Simulation summary

- Ba3Si2B6O16 (P-1, no. 2), Si_{B} center, Wyckoff site 2i, x = 0.32, y = 0.76, z = 0.3: r2SCAN with HSE06 band edges (+1/−1) thermodynamic transition level above the valence band edge 5.28 eV, (+1/−1) thermodynamic transition level below the conduction band edge 2.09 eV, (−1/−2) thermodynamic transition level above the valence band edge 6.75 eV, (−1/−2) thermodynamic transition level below the conduction band edge 0.62 eV, (−2/−3) thermodynamic transition level above the valence band edge 7.01 eV, (−2/−3) thermodynamic transition level below the conduction band edge 0.36 eV
- KErO2 (potassium erbium oxide) (R-3m, no. 166), C_{O} center: DFT-HSE06 (remark: further charges may be stable; 4f levels left out) (+4/0) thermodynamic transition level above the valence band edge 2.31 eV, (+4/0) thermodynamic transition level below the conduction band edge 3.33 eV, (0/−1) thermodynamic transition level above the valence band edge 3.56 eV, (0/−1) thermodynamic transition level below the conduction band edge 2.08 eV, (−1/−2) thermodynamic transition level above the valence band edge 4.34 eV, (−1/−2) thermodynamic transition level below the conduction band edge 1.30 eV